Computed values

MgAlSiN3 in Cc by DFT-r2SCAN -> net spin moment 0.00 μB/atom
LaRh2B2 in I4/mmm by DFT-PBEsol -> net spin moment 0.00 μB/atom